Calculated properties

Compound; Symmetry; Case; Functional; Cubic forces at classical thermal displacements percent of harmonic; Four phonon percent of heat carrying phonons scattering; Tunnelling percent of conductivity
Ba2GeP2; P2_1/c, No. 14; at 300 K; r²SCAN+rVV10; 19; 5; 5
ScGaO3; P63cm; at 600 K; DFT (r2SCAN); 21; 7; 17
Pr2Sn2O7; Fd-3m; at 600 K; DFT (r2SCAN); 20; 14; 18
SnCaB2S6; R-3, No. 148; at 600 K; DFT (r2SCAN); 25; 23; 24
SrPdPt2O6; Cmmm; at 300 K; DFT (r2SCAN); 14; 8; 0.00
LiNdTi2O6; Pmc21; at 300 K; DFT (r2SCAN); 14; 4; 15
V3LaO9; P2_1/m, No. 11; at 600 K; DFT (r2SCAN); 20; 23; 43
potassium ditellurite (K2Te2O5); P2_1/c, No. 14; at 300 K; DFT (r2SCAN); 18; 10; 30
γ-triphosphorus pentanitride; Imm2, No. 44; at 300 K; DFT (r2SCAN); 9; 2; 0.00
FeSb2Se4; C2/m, No. 12; at 300 K; r²SCAN+rVV10; 22; 9; 20
monocelsian (barium aluminosilicate); -; at 300 K; DFT (r2SCAN); 14; 13; 32
La3TeO9B; P6_3, No. 173; at 600 K; DFT (r2SCAN); 19; 12; 31